Computed values

At the r²SCAN+rVV10 level, Nb$_{3}$RbS$_{6}$ (P-62m) shows a ρ of 3.77 g cm⁻³, a cohesion energy of 5.36 eV atom⁻¹ and a DOS at the Fermi level of 0.53 per eV per atom.